Simulation summary

[r2SCAN+rVV10] amorphous HfO2 with 6.7 OH per nm², reaction O-[C3H9Si]* + LaCp3 → O-La(C5H5)2* + [C3H9Si]C5H5 (LaCp3 = tris(cyclopentadienyl)lanthanum) at a full inhibitor layer of (dimethylamino)trimethylsilane (bound by SiMe3(NMe2) + H* → SiC3H9* + C2H7N; 2.5 per nm²), less one molecule per cell,, 1.19 nm² cell (remark: a spectator ligand has slipped on or left its metal; one patch of a glass that a learned potential made): reacting Si-C distance at the transition state = 2.15 Å, reacting La-O distance at the transition state = 2.43 Å, reacting Si-O distance at the transition state = 2.07 Å, reacting La-C distance at the transition state (shortest of 5) = 2.99 Å, reacting La-C distance at the transition state (longest of 5) = 3.03 Å